Simulation summary

According to HSE06 ΔSCF on r2SCAN+rVV10 geometries, a C atom (in CH3Cl2HfO; bonded to 3 H and O) of the adsorbed product of the step O-HfCl3* + MeOH → O-HfCl2(OMe)* + HCl (earlier: HfCl4 binds at O-H and loses Cl as HCl) on OH-terminated α-cristobalite SiO₂(101) bearing 4.9 single Si–OH groups per square nanometer (coverage 0.61 per nm²) (remark: its lab check passed, but had no case like this; the product may have lower forms) has an EB(C 1s) (adsorbate-free surface E_vac = 0, calibrated to one experimental line) of 292.02 eV.